Calculated properties

Formula, Symmetry, Method, ρλ figure of merit along the worst transport axis [×10⁻¹⁶ Ω m²]
CoRuGa2, P4/mmm, DFT (r2SCAN), 17.8
Sc₂Pt₂Si, #15, DFT (r2SCAN), 45.8
Mg₅Bi, #155, DFT (r2SCAN), 12.9
La2Ag2In, Cmmm, DFT (r2SCAN), 23.9